Calculated properties

revPBE predicts that ZrHfGe2O8 in No. 82 has a theoretical widest gap near the Fermi level of 3.949 eV and a theoretical gap between filled and empty levels of 3.949 eV.

MS2 gives a neutral tantalum vacancy defect (VTa) in TaSi3C4 in No. 156 (32-atom host supercell) (remark: doubtful) a density of states within about 0.4 eV of the Fermi level of 0.155 states/eV per atom.

DFT (LDA) predicts that the (11-20) surface of Zn2SSe in R3m (7.8 Å film) has an ionization potential of 6.07 eV.

DFT-PBEsol gives the (010) surface of SnGe2Te3 in No. 8 (6.4 Å thick film) an electron affinity of 4.17 eV.

DFT-PBEsol gives InGaAl2As2Sb2 in Fmm2 a bulk modulus of 58 GPa.

PBE+D3 gives the (100) surface of theta-Al2O3 (11.6 Å thick film) an electron affinity of 2.50 eV. When Al2O3 (phase not stated) is measured, the electron affinity is 1.35 eV.

DFT (LDA) gives the (11-20) surface of WTiC in No. 156 (7.5 Å thick film) a density of states within about 0.2 eV of the Fermi level of 0.805 states/eV per atom.

DFT-PBEsol predicts that the (11-20) surface of Ga2InAs2Sb in No. 156 (6.3 Å thick film) has a surface energy of 0.59 J/m².

PW91 gives pyrite-type PdS2 in Pa-3 a density of states within about 0.4 eV of the Fermi level of 0.566 states/eV per atom.

HSE06@PBE predicts that a 2D sheet of MoWSe3Te in No. 12 (layer count 1) (remark: doubtful) has an electron affinity of 3.54 eV.

PBE0@PBE predicts that the (11-20) surface of HfSiC2 in No. 160 (9.8 Å thick film) has a theoretical smallest direct gap of 2.405 eV.

revPBE predicts that a neutral cesium vacancy defect (VCs) in vacancy-ordered double perovskite HfCs2I6 (36-atom host supercell) has a theoretical widest gap near the Fermi level of 2.212 eV and a theoretical gap between filled and empty levels of 0.000 eV.

PW91 predicts that the (110) surface of NbP in No. 109 (7.0 Å thick film) has a work function of 3.94 eV.

DFT-PBEsol predicts that a neutral interstitial oxygen atom (O_i) in Ir (27-atom host supercell, chemical potentials taken from the elemental phases) (remark: doubtful) has a defect formation energy of 3.16 eV.

DFT-r2SCAN predicts that a neutral interstitial hydrogen atom (H_i) in ZrAl3-type TlPd3 (32-atom host supercell) has a density of states within about 0.4 eV of the Fermi level of 0.326 states/eV per atom.

DFT-r2SCAN gives a neutral tungsten vacancy defect (VW) in ordered W0.5Mo0.5O3 in No. 99 (32-atom host supercell, chemical potentials taken from the elemental phases) (remark: doubtful: it includes the strain energy of another functional's geometry) a defect formation energy of 17.79 eV.